Simulation summary

A Zn atom (neighbours O at 1.84, 1.87 and 1.96 Å; nearest metal Ga at 3.05 Å; 2.42 Å from the defect) at an O vacancy (charge +2; the missing O was bonded to 2 In and 1 Zn; nearest metals In at 1.9 Å, In at 2.3 Å, Zn at 2.4 Å, Ga at 3.4 Å and Ga at 3.5 Å) in amorphous InGaZnO4 was studied in HSE06 on r2SCAN geometries (remark: such values missed their lab check; a learned potential made the glass; includes a lasting rearrangement of the glass), where its QCC C_Q for Zn-67 equals 52.8 MHz and its η (EFG) equals 0.42.